Calculations on a Zn atom (bonded to 4 O at 1.93 to 2.01 Å) in amorphous 4:2:3 indium-gallium-zinc oxide (pristine, quenched model 1) with DFT (r2SCAN) (remark: such values missed their lab check; a learned potential made the glass; the sign means little, as η is near 1) yield a ⁶⁷Zn quadrupolar coupling constant C_Q of 13.7 MHz and an EFG tensor asymmetry of 0.95.

Calculations on SiH3Cl adsorbed on bare Ge(100), with buckled dimers (p(2×2)) (coverage 0.78 per nm², intact) with HSE06-D3//r2SCAN+rVV10 (remark: the same calculation in r2SCAN+rVV10 missed its lab check; at best metastable, as a reacted form is lower in r2SCAN+rVV10) yield an energy of adsorption, negative when adsorption is favorable of -0.57 eV.

Calculations on interstitial Nb in diamond cubic silicon (lowest formation energy configuration for each q) with DFT (r2SCAN) (remark: the spin is unsure) yield a transition level ε(2+/1+) measured from the VBM of 0.00 eV, a pressure coefficient of ε(+2/+1) − E$_{V}$ of -15 meV/GPa and a pressure coefficient of E$_{C}$ − ε(+2/+1) of -3 meV/GPa. As measured, Si (Fd-3m) has a defect level above the valence band of 0.18 eV (single crystal, for Nb, double donor, interstitial, DLTS).

With r2SCAN on r2SCAN+rVV10 geometries, we obtain for the reaction Si-O + NH3 → Si-NH2 + H-O of one molecule with one Si-O bond in a-Si$_{4}$O$_{5}$N$_{2}$ (typical-bond average, N = 3) (remark: the same calculation in r2SCAN+rVV10 missed its lab check on reaction energies; a learned potential made the glass; at some sites the attacked bond doesn't fully break) an energy of reaction from the separated gas molecule and glass, negative when energetically favored of 1.83 eV.

With DFT-PBEsol, we obtain for Si on Al's site in a stack of amorphous Al2O3 between Ru(0001) electrodes (2.4 Å from the electrode's outer plane at interface 1, at a site bonded to 3 O + 2 Ru, 10.5×10¹³ per cm²) (remark: one site in one model; not checked against measurements) a formation energy at the electrode's Fermi level (against Si and fcc Al) of 0.77 eV.

With hybrid DFT (HSE06), we obtain for N on O's site with added F near the interface of amorphous SiO$_{2}$ on amorphous InGaZnO$_{4}$ (model 2) (3.5 angstroms inside the InGaZnO$_{4}$ (amorphous) from interface 1) (remark: one site in one model) a net spin magnetic moment in charge state +2 of 0.00 μB.

Calculations on the gas-phase dissociative ionization e⁻ + Ru(MeCp)(NH2) → Ru(MeCp) + NH2⁺ + 2 e⁻ with PBE0-D3(BJ)//ωB97X-D3(BJ) (remark: not checked against measurements) yield a 0 K thermochemical threshold energy of 15.02 eV.

With ωB97M-V/SMD//B3LYP-D4 with no outer waters, we obtain for the aqueous conversion of [Ba(C5H7O2)(H2O)7]⁺ (distorted tricapped trigonal prismatic, singlet, ligand bound by 2 carbonyl O) to [Ba(C5H7O2)(H2O)6]⁺ (dodecahedral, singlet, ligand bound by 2 carbonyl O) (balanced by liquid water; ligand, in any protonation state: acetylacetonate) (remark: not checked against measurements) a ΔG° at 25 °C of -0.2 kJ mol⁻¹.

Calculations on an intermediate complex in the ligand exchange TaCl$_{5}$ + Al(C$_{2}$H$_{5}$)$_{3}$ → Ta(C$_{2}$H$_{5}$)Cl$_{4}$ + Al(C$_{2}$H$_{5}$)$_{2}$Cl in the gas phase (total spin 0, having both the existing and the new bonds) with PBE0-D3(BJ)//ωB97X-D3(BJ) (remark: not checked against measurements) yield an enthalpy relative to the separated reactants at 298 K of -85.1 kJ mol⁻¹.

With DFT (r2SCAN), we obtain for Na$_{\mathrm{i}}$ diffusion in tungsten disilicide (I4/mmm, no. 139) a local magnetic moment on Na in the transition state of 0.0 μB, a relaxation volume at the saddle point of 29.0 Å3, a minimum Na-Si distance at the transition state of 2.29 angstrom and a minimum Na-W distance at the transition state of 2.49 angstrom.

Calculations on the gas-phase reaction Mg(SiH3)Cl → MgCl + SiH3 with a collision-limit estimate on PBE0-D3(BJ) (remark: not checked against measurements) yield a log10 of the upper-bound first-order rate constant (s⁻¹) in the high-pressure limit at 200 °C of -8.9, a log10 of the upper-bound first-order rate constant (s⁻¹) in the high-pressure limit at 300 °C of -4.3 and a log10 of the upper-bound first-order rate constant (s⁻¹) in the high-pressure limit at 400 °C of -1.1.

Calculations on an isolated slab with 8 metal-atom layers built from bulk P21/c ZrO$_{2}$ in the (110) orientation (with 1 adsorbed NH$_{3}$ per face in a 39 Å² surface unit cell) with r2SCAN+rVV10 (remark: not checked against measurements) yield a relative change in interlayer spacing from the bulk value for cation layers 1 and 2 (layer 1 at the surface, mean of the two faces) of -15.9 %, a relative change in interlayer spacing from the bulk value for cation layers 2 and 3 (layer 1 at the surface, mean of the two faces) of 7.2 %, a relative change in interlayer spacing from the bulk value for cation layers 3 and 4 (layer 1 at the surface, mean of the two faces) of -5.2 % and a relative change in interlayer spacing from the bulk value for cation layers 4 and 5 (layer 1 at the surface, mean of the two faces) of 3.1 %.

With r2SCAN+rVV10, we obtain for a parallel-plate capacitor of wurtzite-type Al$_{0.67}$Sc$_{0.33}$N(0001) with both Pt(111) plates grounded (8 cation planes thick, ordered alloy with zigzag chains of the rarer cation, fcc Pt strained to fit the film, abrupt single-domain model, with Mg in place of all the outermost cations at its top interface, polarized away from the top interface, at the interface that the polarization points away from) (remark: not checked against measurements) an area-normalised count of contacts from film nitrogen to electrode platinum of 25.3 per nm², a length of the shortest contact between nitrogen in the film and platinum in the electrode of 2.05 angstrom, an average N(film)–Pt(electrode) contact distance of 2.10 angstrom, an area-normalised count of contacts from film magnesium to electrode platinum of 21.7 per nm², a length of the shortest contact between magnesium in the film and platinum in the electrode of 2.65 angstrom and an average Mg(film)–Pt(electrode) contact distance of 2.93 angstrom.

Calculations on magnesium-doped tetragonal ZrO$_{2}$ (space group P42/nmc) with Mg on 3.12% of its cation sites and compensating vacancies on 1.56% of its O sites (no applied stress, one SQS realization with cell contents Zr$_{31}$MgO$_{63}$) with DFT-PBEsol (remark: not checked against measurements) yield a ⟨ε$_{∞}$⟩ of 5.50.

Calculations on the reaction HfCp(NMe2)3 → C11H22HfN3* + H* (by C-H scission; HfCp(NMe2)3 = (cyclopentadienyl)tris(dimethylamido)hafnium) on bare Ru(0001) surface (1.01 nm² slab cell, gas phase at 10 Pa) with transition-state theory on r2SCAN+rVV10 (remark: this method missed its lab check on sticking probabilities; crowded by its periodic images) yield a log10 of net reaction events per site per second at 150 °C, disregarding competing reactions of 4.1, a log10 of net reaction events per site per second at 250 °C, disregarding competing reactions of 4.1, a log10 of net reaction events per site per second at 350 °C, disregarding competing reactions of 4.0 and a log10 of net reaction events per site per second at 450 °C, disregarding competing reactions of 4.0.

With rev-vdW-DF2//r2SCAN+rVV10, we obtain for the reaction O(surface) + F2(g) → 2 F(surface) + 1/2 O2(g) on initially bare (10-10) surface of wurtzite ZnO, with 3.0 nm⁻² O each replaced by 2 F (lateral cell area of 1.34 nm²) (remark: not checked against measurements) a mean differential reaction energy over the range from zero to this coverage of -4.46 eV.